compound	system	method	remark	result
tetragonal (P42/nmc) HfO2 with Zr on 50% of the cation sites, with the dopants filling adjacent cation planes in turn, normal to the polar phase's a axis	stress-free, Hf16Zr16O64 cell	r²SCAN+rVV10	-	volume per cation site 33.26 Å³
polar orthorhombic (Pca21) Hf₀.₅Zr₀.₅O₂ with Ti on 6.25% of the cation sites	(111) film, biaxial strain ε = -3%, one quasi-random cation arrangement in a Hf₁₅Zr₁₅Ti₂O₆₄ cell	r²SCAN+rVV10	-	volume per cation site 32.03 Å³; mean polar displacement of the anions from their fluorite sites 0.309 Å; mean in-plane stress (positive if tensile) -13.5 GPa
polar orthorhombic (Pca21) ZrO2 with Ga on 6.25% of the cation sites and compensating vacancies on 1.56% of the O sites	(001) film at -1% biaxial strain, one quasi-random Zr30Ga2O63 cell	r²SCAN+rVV10	-	volume per cation site 33.27 Å³; mean polar displacement of the anions from their fluorite sites 0.247 Å; mean in-plane stress (positive if tensile) -4.3 GPa
wurtzite Zn₀.₆₇Mg₀.₃₃O with gallium substituted on 12.5% of cation sites and a compensating cation-vacancy concentration of 6.25% of cation sites	cell relaxed to zero stress, single Zn₂₃Mg₁₆Ga₆O₄₈ SQS, all units switched together via the layered hexagonal phase	r²SCAN+rVV10	-	volume per cation site (at the transition state) 22.63 Å³; c/a ratio (at the transition state) 1.417; calculated band gap (at the transition state) 1.93 eV
polar orthorhombic (Pca21) ZrO2 with Ce on 6.25% of the cation sites	(001) film at -3% biaxial strain, one quasi-random Zr30Ce2O64 cell, uniform polarization reversal with the polar and spacer layers swapping roles	r²SCAN+rVV10	-	volume per cation site (at the transition state) 33.02 Å³; calculated band gap (at the transition state) 2.63 eV
zinc blende AlN with B on 6.25% of the cation sites	stress-free, one quasi-random Al45B3N48 cell	r²SCAN+rVV10	-	volume per cation site 20.17 Å³
polar orthorhombic (Pca21) HfO₂ with Sc on 6.25% of the cation sites and Ta on 6.25% of the cation sites	zero stress, single Hf₂₈Sc₂Ta₂O₆₄ SQS, homogeneous polarization switching via the tetragonal phase	r²SCAN+rVV10	-	volume per cation site (at the transition state) 33.07 Å³; calculated band gap (at the transition state) 4.38 eV
tetragonal (P42/nmc) HfO₂ co-doped with 3.12 at.% Ca and 6.25 at.% Nb (cation basis)	no applied stress, one SQS realization with cell contents Hf₂₉Nb₂CaO₆₄	r²SCAN+rVV10	the tetragonal cell is distorted, and is tetragonal only on average	volume per cation site 33.11 Å³
41.7 cation% Sc-doped layered hexagonal GaN (buckling suppressed, dopants filling complete columns parallel to c)	Ga₂₈Sc₂₀N₄₈ cell at its equilibrium lattice parameters	r²SCAN+rVV10	-	volume per cation site 23.77 Å³; c/a ratio 1.297
wurtzite AlN with substitutional Hf (8.33% of cations) and substitutional C (8.33% of anions)	cell relaxed to zero stress, single Al₄₄Hf₄C₄N₄₄ SQS, all units switched together via the layered hexagonal phase	r²SCAN+rVV10	-	volume per cation site (at the transition state) 20.50 Å³; c/a ratio (at the transition state) 1.295; calculated band gap (at the transition state) 2.75 eV
wurtzite-structure AlN with 33.3% of its cation sites occupied by Lu	(0001) film biaxially strained by +1%, one Al₃₂Lu₁₆N₄₈ SQS, P reversal in 48 f.u., lowest path found, path unconstrained	r²SCAN+rVV10	-	volume per cation site (at the transition state) 24.78 Å³; c/a ratio (at the transition state) 1.530; calculated band gap (at the transition state) 3.17 eV
tetragonal (P42/nmc) HfO2 with Ce on 6.25% of the cation sites	clamped to the polar phase's (001) plane at -2% biaxial strain, in its own lowest orientation, one quasi-random Hf30Ce2O64 cell	r²SCAN+rVV10	-	volume per cation site 33.16 Å³; mean in-plane stress (positive if tensile) -3.1 GPa
Gd-doped polar orthorhombic ZrO₂ (Pca2₁) with Gd on 6.25% of cation sites and charge-compensating vacancies on 1.56% of O sites	(111) film, -1% biaxial strain, Zr₃₀Gd₂O₆₃ SQS cell, homogeneous polarization switching via the tetragonal phase	r²SCAN+rVV10	4f levels left out	volume per cation site (at the transition state) 34.10 Å³; calculated band gap (at the transition state) 4.18 eV
polar orthorhombic (Pca21) ZrO2	(001) film at -3% biaxial strain, uniform polarization reversal through the tetragonal structure	r²SCAN+rVV10	-	volume per cation site (at the transition state) 32.58 Å³; calculated band gap (at the transition state) 4.63 eV
polar orthorhombic (Pca21) HfO2 with Gd on 6.25% of the cation sites and compensating vacancies on 1.56% of the O sites	stress-free, one quasi-random Hf30Gd2O63 cell, uniform polarization reversal through the tetragonal structure	r²SCAN+rVV10	the tetragonal structure is distorted; 4f levels left out	volume per cation site (at the transition state) 33.62 Å³; calculated band gap (at the transition state) 4.30 eV
zincblende AlN with 50% Y cation substitution	no applied stress, one SQS realization with cell contents Al₂₄Y₂₄N₄₈	r²SCAN+rVV10	-	volume per cation site 27.54 Å³